Calculations on a single Ru adatom on the Ru_0.75Ag_0.25 surface alloy on Ru(0001) (alloyed in the top layer only) with r²SCAN+rVV10 (remark: this method missed its lab check on metal adatoms; the slab's magnetism may be an artefact; the added element's arrangement is assumed) yield a ΔE_ads from the free atom (negative = exothermic) of -5.664 eV.

With PBEsol, we obtain for a single Mo adatom on the W(110) surface alloy with 25 at.% In in the outermost layer (remark: the same calculation in r2SCAN+rVV10 missed its lab check on metal adatoms; the added element's arrangement is assumed) a ΔE_ads from the free atom (negative = exothermic) of -5.863 eV.